Calculations on PtTaSi2 [No. 123] with r²SCAN yield a density of states within about 0.2 eV of the Fermi level of 0.496 states/eV per atom and a mean Fermi velocity of 5.242 10⁵ m/s.
Calculations on PdAuSn8 [C222] (+3% biaxial strain in the (100) plane) with r²SCAN+rVV10 (remark: doubtful) yield a density of states within about 0.2 eV of the Fermi level of 0.396 states/eV per atom.
With r²SCAN, we obtain for W2V [No. 69] (biaxially strained by +0.8% in the (001) plane) a density of states within about 0.2 eV of the Fermi level of 0.538 states/eV per atom and a mean Fermi velocity of 6.246 10⁵ m/s.
With PBEsol, we obtain for Laves phase Bi2K (remark: doubtful: the k-mesh, or the interpolation on it, may be too coarse) a density of states within about 0.2 eV of the Fermi level of 0.628 states/eV per atom.